At the optB88-vdW level, Ti7C2N5 (space group #12) (ordered, space group C2/m, 43% unlike pairs) shows a density of electronic states g(E) within roughly 0.4 eV on either side of the Fermi level of 0.348 states/eV per atom.

According to MS2, Re4STe7 (space group #156) has a density of electronic states g(E) within roughly 0.4 eV on either side of the Fermi level of 0.732 states/eV per atom, a spin polarization near the Fermi level of 20.54 % and a maximum local spin moment of 0.705 μ_B.